Calculated properties

* R-3m Sb(0001) on I4/mmm PbF4(001): r2SCAN+rVV10 with HSE06 band edges (remark: this method failed a lab check: a barrier's change between two metals on one substrate) electron barrier -0.0980 eV, hole barrier 3.85 eV
* PbTiO3–CaSnO3 heterointerface, pseudomorphic on PbTiO3(001): a dielectric-dependent hybrid+SOC hole barrier from the first layer into the second 1.80 eV, calculated first layer's gap 2.47 eV, calculated second layer's gap 5.08 eV
* P21/c ZrO2(110) on P42/mnm MgF2(101): r2SCAN+rVV10 work of separation 0.801 J/m², shortest distance across 2.12 Å, interface dipole -1.02 eV
* BN(0001) (P6_3/mmc) on top of Bi2TeO6(111) (Cmce): r2SCAN+rVV10 work of separation 0.322 J/m², shortest distance across 1.63 Å, interface dipole 0.667 eV
* BaZrO3(110) (Pm-3m) with a SrF2(110) (Fm-3m) overlayer: r2SCAN+rVV10 with HSE06 band edges valence offset (film less substrate) -4.79 eV, conduction offset (film less substrate) -0.401 eV
* MnFe4CoRh2 (P4/nmm, No. 129): DFT-r2SCAN formation energy -0.22 eV per atom
* AlF3(01-12) (R-3c) on top of BeF2(10-10) (P3_121): r2SCAN+rVV10 work of separation 2.15 J/m², shortest distance across 1.55 Å, interface dipole 1.20 eV
* Pd7In3 (C2/m, No. 12): DFT-r2SCAN density 11.11 g/cm³, energy above competing phases 2 meV/atom, cohesive energy 4.13 eV/atom, states at Fermi level 0.28 per eV per atom
* P42/mnm ZnF2(110) on P63mc CdS(10-10): r2SCAN+rVV10 work of separation 0.871 J/m², shortest distance across 2.25 Å, interface dipole 0.982 eV
* Fm-3m BaO(100) on R-3m Ba2NF(10-14): r2SCAN+rVV10 with HSE06 band edges valence offset (film less substrate) -1.58 eV, conduction offset (film less substrate) -0.190 eV
* Al0.1875Ga0.8125N/In0.25Ga0.75N on GaN(0001): HSE06+SOC (remark: this method failed a lab check: barrier for holes) hole barrier from the first layer into the second -0.410 eV
* MoS2(0001) (P6_3/mmc) on top of ZnO(0001)A (P6_3mc): r2SCAN+rVV10 work of separation 0.626 J/m², shortest distance across 2.60 Å, interface dipole -0.287 eV
* Si(110) (Fd-3m) on top of Y3TaO7(100) (C222_1), lattice match 3: r2SCAN+rVV10 work of separation 1.61 J/m², shortest distance across 1.67 Å, interface dipole 2.61 eV
* GaP(111)B (F-43m) on top of AlP(111)A (F-43m), lattice match 3: r2SCAN+rVV10 work of separation 2.76 J/m², shortest distance across 2.36 Å, interface dipole 0.513 eV
* MgSc2S4(110) (Fd-3m) with a NaCl(110) (Fm-3m) overlayer, lattice match 2: r2SCAN+rVV10 with HSE06 band edges valence offset (film less substrate) -1.44 eV, conduction offset (film less substrate) 2.64 eV
* Pm-3m CsCl(100) on Cmme Pb2OClF(010): r2SCAN+rVV10 with HSE06 band edges valence offset (film less substrate) -1.11 eV, conduction offset (film less substrate) 2.14 eV